Calculations on an O atom (bonded to 1 In, 1 Ga and 1 Zn at 1.85 to 2.07 Å) in amorphous InGaZnO4 (cooled at 270 K/ps) (defect-free, quenched sample 5) with HSE06 on r2SCAN geometries (remark: such values missed their lab check; a learned potential made the glass) yield a ¹⁷O quadrupole coupling constant (C_Q) of 4.62 MHz.